Compound & Space group & Case & Method & Average displacement of first-nearest-neighbor atoms away from the defect site [Å] & Maximum atomic displacement in the host lattice [Å] \\
\hline
Mg3CdZn2O6 & P3m1 & neutral Zn vacancy (site 1 of 2), 36-atom cell & DFT (LDA) & 0.321 & 0.339 \\
Nb$_{2}$Mo$_{2}$CN$_{3}$ & P3m1 & neutral carbon antisite on the nitrogen site (C$_\text{N}$) (site 2 of 3), 32-site supercell & DFT-PBEsol & -0.001 & 0.020 \\
WMo$_{2}$Ge$_{6}$ & C2/m & neutral molybdenum antisite on the germanium site (Mo$_\text{Ge}$) (next to 5 Ge and 5 Mo), 27-site supercell & DFT-PBEsol & -0.020 & 0.098 \\
Zr$_{4}$H$_{7}$O & P$\bar{4}$3m & neutral vacant zirconium site (Va$_\text{Zr}$), 24-site supercell & DFT-PBE & 0.077 & 0.131 \\